DFT results

Calculations on the NaF(100) [Fm3̄m]/MgTe₂(100) [Pa3̄] interface with r2SCAN+rVV10 yield an interfacial work of separation of 0.19 J/m^2, a shortest interatomic distance across the interface of 3.16 Å and an interface dipole Δ of -0.34 eV. With HSE06 + spin-orbit coupling, we obtain for In0.3125Al0.4375Ga0.25N/GaN on GaN(10−10) a calculated band gap of In₀.₃₁₂₅Al₀.₄₃₇₅Ga₀.₂₅N of 2.871 eV and a calculated band gap of GaN of 3.222 eV. With r2SCAN+rVV10, we obtain for the NdPt₂(110) [Fd3̄m]/Ca₄As₂O(001) [I4/mmm] interface (remark: this method failed a lab check: work of separation) an interfacial work of separation of 1.75 J/m^2. Calculations on an YTe/β-Ga₂O₃(100) stack with r2SCAN with HSE06 band edges (remark: this method failed its lab check) yield an electron Schottky barrier of -0.01 eV and a hole Schottky barrier of 4.19 eV.